DFT results

A C atom (in CH3; bonded to 3 H, and to O of the surface) of reacted AlMeCl2 (split into AlCl2 (on Ir and O) and CH3 (on O)) on O-covered Ir(111) (0.25 ML, fcc sites, 2×2) (surface concentration Γ = 0.98 nm⁻²) was studied in r²SCAN ΔSCF on r²SCAN+rVV10 geometries (remark: its lab check passed, but had no case like this; other products may be lower), where its C 1s binding energy (referenced to the Fermi level, calibrated to one measured line) equals 285.30 eV.
A C atom (bonded to 3 H and C; one of 6 alike) of gaseous triisopropylgallium (Ga(iPr)3) (isolated molecule) was studied in r²SCAN ΔSCF on r²SCAN+rVV10 geometries (remark: its lab check passed, but lacked some of these elements), where its vacuum-referenced C 1s core-level binding energy calibrated against one experimental peak equals 290.16 eV, its C 1s XPS peak shift in binding energy, referenced to C with 4 bonded H neighbours in CH4 vapour equals -0.68 eV, its initial-state part of BE(C 1s) − BE(1s of C bonded to 4 H in CH4 gas) equals 0.17 eV and its core-hole screening part of the C 1s CLS relative to C coordinated to 4 H in an isolated CH4 molecule equals -0.85 eV.